First-principles data

RPBE//rev-vdW-DF2 predicts that the reaction Mo(N(CH3)2)* → Mo* + N(CH3)2* on Mo(321) (remark: this method puts whole depositions too far uphill) has a reaction energy (each species adsorbed separately) of -0.37 eV.
ωB97M-V//r2SCAN+rVV10 gives bis(cyclopentadienyl)ruthenium adsorbed on a full inhibitor layer of trimethoxy(propyl)silane (bound by Si(nPr)(OMe)3 + H* → SiC5H13O2* + CH4O; 2.8 per nm²), less one molecule per cell, on OH-terminated amorphous SiO2 (4.1 OH nm⁻²) (1.45 nm² surface unit cell) (remark: not checked against measurements; one patch of a glass that a learned potential made; the slab has a lower form) a molecular adsorption energy (negative if bound) of -0.81 eV.
binary-encounter-Bethe (BEB) theory on Hartree-Fock orbitals with an ωB97M-V threshold predicts that gaseous SiMe2F (name: fluorodimethylsilicon) (remark: not checked against measurements) has an electron-impact ionization rate coefficient (Maxwellian electrons, kT = 2 eV) of 3.7e-16 m³/s, an electron-impact ionization rate coefficient (Maxwellian electrons, kT = 3 eV) of 2.2e-15 m³/s, an electron-impact ionization rate coefficient (Maxwellian electrons, kT = 5 eV) of 1.3e-14 m³/s and an electron-impact ionization rate coefficient (Maxwellian electrons, kT = 10 eV) of 6.4e-14 m³/s.
PBEsol + dilute-defect thermodynamics predicts that Cu3Al (Pmmn) (0.2 at.% excess Al, with the a axis shorter than b) (remark: the same calculation in r2SCAN missed its lab check on diffusion in compounds) has an effective activation energy at 300 °C of diffusion by the Al vacancy, formation plus migration (along c) of 6.22 eV, an effective activation energy at 300 °C of diffusion by the Cu vacancy, formation plus migration (along c) of 1.90 eV and an effective activation energy at 300 °C of diffusion by the Cu interstitial, formation plus migration (along c) of 3.52 eV.
ωB97M-V//ωB97X-D3(BJ) gives gaseous W(NO) (name: nitrosyltungsten) (remark: the doublet is spin-contaminated, so the true gap may differ much; a ground state's spin is unsure; spin-contaminated) an electronic energy of the doublet relative to the quartet of 0.09 eV.
r2SCAN ΔSCF gives an O atom (neighbours Zn at 1.97 Å (which has 4 O), In at 2.11 Å (4 O), In at 2.17 Å (6 O); 2.33 Å from the defect) at an O vacancy (charge +2; the missing O was bonded to 3 In and 1 Zn; nearest metals In at 2.1 Å, In at 2.2 Å, Zn at 2.3 Å, In at 2.7 Å and Zn at 3.2 Å) in amorphous In-Zn oxide (In:Zn = 2:1) (remark: not checked against measurements; a learned potential made the glass; includes a lasting rearrangement of the glass; without the cell's charged background, about 0.2 eV higher per unit of positive charge) a core-level O 1s binding-energy shift (relative to its element's mean in the defect-free film) of 0.13 eV.
PBE0-D3(BJ)//ωB97X-D3(BJ) predicts that the addition channel of the gas-phase MoO2Cl2 + Si2H6 reaction leading to MoO(SiH3O)(SiH3)Cl2 (remark: not checked against measurements) has an activation enthalpy at 298 K (from separated reactants, singlet path) of 117.0 kJ/mol.
PBEsol gives cation-deficient wurtzite GaN with 6.25% of cation sites vacant to compensate Ti on 18.8% of cation sites (0 GPa, Ga36Ti9N48 quasirandom supercell, single configuration) (remark: not checked against measurements) a longitudinal sound speed along c at open circuit of 7.30 km/s.